formula; space group; functional; result
Pt3Sb; #139; DFT-r2SCAN; "unscreened Drude plasma energy 2.09 eV; minimum principal-axis bare plasma energy ħω_p,min 1.13 eV; lowest-energy plasmon 14.16 eV; absorptance averaged over the solar spectrum in the opaque limit 40 %; daylight transmission at 10 nm thickness 8 %; width of the hyperbolic region 0.00 eV"
YZrZn3; Cmcm; DFT-r2SCAN; "unscreened Drude plasma energy 3.78 eV; minimum principal-axis bare plasma energy ħω_p,min 2.26 eV; lowest-energy plasmon 14.21 eV; LSPR quality factor −ε′/ε″ (λ = 633 nm) 0.46; absorptance averaged over the solar spectrum in the opaque limit 42 %; daylight transmission at 10 nm thickness 41 %"
Pd9ZnAl2; P4/mmm; DFT-r2SCAN; "unscreened Drude plasma energy 5.31 eV; minimum principal-axis bare plasma energy ħω_p,min 5.06 eV; LSPR quality factor −ε′/ε″ (λ = 633 nm) 0.08; absorptance averaged over the solar spectrum in the opaque limit 35 %; daylight transmission at 10 nm thickness 17 %; width of the hyperbolic region 0.00 eV"
LaIr2Ge2; #139; DFT-r2SCAN; "unscreened Drude plasma energy 4.09 eV; minimum principal-axis bare plasma energy ħω_p,min 3.11 eV; lowest-energy plasmon 14.92 eV; absorptance averaged over the solar spectrum in the opaque limit 50 %; daylight transmission at 10 nm thickness 29 %; width of the hyperbolic region 0.08 eV"
Rh6Zn5Sb; #71; DFT-r2SCAN; "unscreened Drude plasma energy 5.22 eV; minimum principal-axis bare plasma energy ħω_p,min 4.88 eV; lowest-energy plasmon 18.60 eV; absorptance averaged over the solar spectrum in the opaque limit 43 %; daylight transmission at 10 nm thickness 25 %; width of the hyperbolic region 0.00 eV"
AgAuZnAl; #216; DFT-r2SCAN; "unscreened Drude plasma energy 8.34 eV; lowest-energy plasmon 11.84 eV; LSPR quality factor −ε′/ε″ (λ = 633 nm) 0.39; absorptance averaged over the solar spectrum in the opaque limit 27 %; daylight transmission at 10 nm thickness 17 %; average interband dielectric loss factor ε″ over the 800–2500 nm band 8.9"
Hf4Pd15In; P4/mmm; DFT-r2SCAN; "unscreened Drude plasma energy 2.56 eV; minimum principal-axis bare plasma energy ħω_p,min 2.22 eV; lowest-energy plasmon 9.61 eV; absorptance averaged over the solar spectrum in the opaque limit 45 %; daylight transmission at 10 nm thickness 10 %; width of the hyperbolic region 0.00 eV"
V6CrSn; #200; DFT-r2SCAN; "unscreened Drude plasma energy 2.64 eV; lowest-energy plasmon 20.07 eV; LSPR quality factor −ε′/ε″ (λ = 633 nm) 0.14; absorptance averaged over the solar spectrum in the opaque limit 36 %; daylight transmission at 10 nm thickness 15 %; average interband dielectric loss factor ε″ over the 800–2500 nm band 62"